Calculated properties

When cubic Rb₂SbCl₆ (Fm3̄m) is calculated with r2SCAN+rVV10, the calculated band gap is 0.00 eV.
When cubic TiZr₇Ca₈F₄₈ (Fm3̄m) is calculated with PBE0, the calculated band gap is 8.08 eV.
We ran r2SCANh on orthorhombic TiCa₂O₄ (Pnma) and found that its calculated band gap is 5.62 eV.
When half-Heusler SnAuMg is calculated with DFT-PBE, the calculated band gap is 0.00 eV.
When rhombohedral CdSr₃Br₈ (R3̄m) is calculated with DD-RSH-CAM with spin-orbit coupling, the calculated band gap is 5.37 eV.
We ran DFT-HSE06 on orthorhombic copper niobium sulfide (I222) and found that its calculated band gap is 2.20 eV.
We ran DFT-HSE06 on orthorhombic NiRb₂S₂ (Immm) and found that its calculated band gap is 2.62 eV.
We ran DFT-HSE06 on tetragonal Sr₂CsCl₅ (P4/mmm) and found that its calculated band gap is 6.02 eV.
We ran DFT-HSE06 on orthorhombic CuNa₂Sb (Cmcm) and found that its calculated band gap is 1.07 eV.
When alpha-stannous sulfide is calculated with GW (G₀W₀@r2SCAN), the calculated band gap is 1.58 eV. When it is measured, the band gap is 1.11 eV (orthorhombic, single crystal, 77 K, indirect, optical absorption).
We ran DFT-HSE06 on monoclinic Al₂ScSbTe₆ (Pm) and found that its calculated band gap is 1.00 eV.
We ran DD-RSH-CAM with spin-orbit coupling on trigonal AlSrGeH (P3m1) and found that its calculated band gap is 1.13 eV.
We ran DFT-HSE06 on TlNiCl3 (P63/mmc) and found that its calculated band gap is 4.12 eV.
We ran HSE06+D3 on LuOCl (P4/nmm) and found that its calculated band gap is 6.66 eV.
We ran DFT-HSE06 on Cs3HoO3 (C2/m) (remark: 4f levels left out) and found that its calculated band gap is 3.63 eV.
When tetragonal Lu₃O₄Br (P4/mmm) is calculated with DFT-PBE, the calculated band gap is 1.11 eV.